Simulation summary

Within r2SCAN meta-GGA, ErYO2(CN2) (P3m1) is found to have a V/N of 14 Å³ per atom.
Pt₂Rh₂W (C2/m) was studied in r2SCAN meta-GGA, where its average W Bader charge equals 1.26 e, its average Rh Bader charge equals -0.12 e and its average Pt Bader charge equals -0.50 e.
CsF₈Hg₂Rb (I4̄) was studied in r2SCAN meta-GGA, where its n-type DOS effective mass equals 14 m0, its Nc at 300 K equals 1.3e+21 cm⁻³, its energy offset of the next same-spin conduction band equals 0.14 eV, its hole effective mass mp* equals 11 m0, its hole density-of-states effective mass equals 19 m0 and its effective density of states in the valence band at 300 K equals 2e+21 cm⁻³.
Within r²SCAN+rVV10, Cl₆NpY (C2) is found to have a magnitude of the Np spin magnetic moment with spin-orbit coupling of 3.55 μB and a total spin moment (SOC included) of 3.88 μB per formula unit.
Au₂NiRh (P4mm) was studied in r2SCAN meta-GGA, where its Ni 3d orbital occupancy per atom equals 8.7, its mean energy of the filled nickel 3d states measured from the Fermi level equals -2.02 eV, its Rh 4d orbital occupancy per atom equals 8.3, its mean energy of the filled rhodium 4d states measured from the Fermi level equals -2.56 eV, its Au 5d orbital occupancy per atom equals 9.7 and its mean energy of the filled gold 5d states measured from the Fermi level equals -4.46 eV.
Within r2SCAN meta-GGA, Au₄LaMgZn₂ (R3̄m) is found to have a La 5d contribution to N(EF) in states per eV per La atom of 0.88, a La 4f contribution to N(EF) in states per eV per La atom of 0.093, an Au 5d contribution to N(EF) in states per eV per Au atom of 0.059 and a Zn 3d contribution to N(EF) in states per eV per Zn atom of 0.005.
Within r²SCAN+rVV10, RbTaTe₃ (P6₃/mmc) is found to have an average Rb Bader charge of 0.82 e, an average Ta Bader charge of 1.42 e and an average Te Bader charge of -0.75 e.
Within r2SCAN meta-GGA, AgAu2 (P-3m1) is found to have a density of states at the Fermi energy of 0.27 per eV per atom.
Within r2SCAN meta-GGA, the 193Ir nuclear gamma resonance (NGR) spectrum of Al₂Ir₂Li₂NbTa (P4̄m2) is found to have an Ir isomer shift δ (vs. Ir metal) of 1.52 mm/s.
PS₂TeY₄ (P2/m) was studied in r2SCAN meta-GGA, where its Y 4d orbital occupancy per atom equals 2.1, its P 3p orbital occupancy per atom equals 4.0, its mean energy of the filled phosphorus 3p states measured from the Fermi level equals -3.39 eV, its Te 5s orbital occupancy per atom equals 1.6, its mean energy of the filled tellurium 5s states measured from the Fermi level equals -12.79 eV and its Te 5p orbital occupancy per atom equals 4.5.
Within r2SCAN meta-GGA, LaRh₅Sn₂ (Immm) is found to have a minimum Rh–Sn interatomic distance of 2.57 angstrom and a minimum La–Rh interatomic distance of 3.20 angstrom.
Within r2SCAN meta-GGA, V5Ge2As (I4/mcm) is found to have a resistivity–mean free path product along the worst axis of 13.1 ×10⁻¹⁶ Ω m².
Within r2SCAN meta-GGA, Ni2RhS4 (Imma) is found to have a Ni 3d orbital occupancy per atom of 8.6, a mean energy of the filled nickel 3d states measured from the Fermi level of -2.46 eV, a Rh 4d orbital occupancy per atom of 7.8, a mean energy of the filled rhodium 4d states measured from the Fermi level of -3.10 eV, a S 3p orbital occupancy per atom of 4.5 and a mean energy of the filled sulfur 3p states measured from the Fermi level of -4.34 eV.
Br₅CuRbY (C2/c) was studied in r²SCAN+rVV10, where its minimum Cu–Br interatomic distance equals 2.43 angstrom, its minimum Y–Br interatomic distance equals 2.77 angstrom and its minimum Rb–Br interatomic distance equals 3.33 angstrom.
Within r2SCAN meta-GGA, CaF₉K₃Zn₂ (P3̄m1) is found to have a V/N of 14 Å³ per atom.
Within r2SCAN meta-GGA, Cl₄Hg₃O (P2₁3) is found to have a bulk modulus divided by modulus of rigidity of 2.84, a P-wave velocity VP of 2.26 km/s, a transverse wave speed cT of 1.11 km/s, a vm of 1.25 km/s, a ΘD of 126 K and an amorphous limit of the lattice thermal conductivity of 0.29 W m-1 K-1.
CuSn₂Zr (P4/nmm) was studied in r2SCAN meta-GGA, where its shear modulus equals 46.8 GPa, its Young's modulus E equals 122 GPa, its Poisson's ratio equals 0.30, its volumetric mass density equals 8.11 g/cm³, its bulk modulus equals 101 GPa and its universal anisotropy factor AU equals 0.23.
Within r2SCAN meta-GGA, CoRuVZn (F4̄3m) is found to have a V 3d orbital occupancy per atom of 3.9, a mean energy of the filled vanadium 3d states measured from the Fermi level of -2.45 eV, a Co 3d orbital occupancy per atom of 7.9, a mean energy of the filled cobalt 3d states measured from the Fermi level of -1.97 eV, a Ru 4d orbital occupancy per atom of 7.6 and a mean energy of the filled ruthenium 4d states measured from the Fermi level of -2.77 eV.
Within r²SCAN+U, Ca2Fe2O5 (Pnma) is found to have an electron m* (∥ a) of 5.5 m0 and an effective mass of electrons along the crystallographic b axis of 45 m0.
Within r2SCAN meta-GGA, CaZn₄ (Cmcm) is found to have a L* of 88, an a* of 1, a CIELAB b* (+ yellow, − blue) of 3 and a CIELAB chroma C* of 3.
Within r²SCAN+rVV10 shifted to the HSE06 gap, As₂Cs₂Zr (Ibam) is found to have a n(0) of 2.59, an ε_inf of 6.70, an index of refraction n for 589 nm light of 2.46, a Δn(λ → ∞) of 0.744, a birefringence value (Δn) at λ = 589 nm of 0.829 and an E_onset (direct absorption, α = 1/μm) of 1.16 eV.
Within r²SCAN shifted to the HSE06 gap with spin–orbit coupling, BiInTe₃ (P2₁/m) is found to have a n(0) of 3.81, an ε_inf of 14.5, an index of refraction n for 589 nm light of 3.57, a Δn(λ → ∞) of 1.016, a birefringence value (Δn) at λ = 589 nm of 0.616 and an E_onset (direct absorption, α = 1/μm) of 0.61 eV.
Within r²SCAN+rVV10, Cl₈MgPb₂Sr (P2/m) is found to have a calculated direct gap Eg^dir of 4.06 eV and a calculated energy gap including spin-orbit interaction of 3.37 eV.
Within r²SCAN+U, As₂MnO₈Zn₂ (P1̄) is found to have an n-type DOS effective mass of 0.36 m0, a Nc at 300 K of 5.4e+18 cm⁻³, an energy offset of the next same-spin conduction band of 2.04 eV, a hole effective mass mp* of 15 m0, a hole density-of-states effective mass of 15 m0 and an effective density of states in the valence band at 300 K of 1.5e+21 cm⁻³.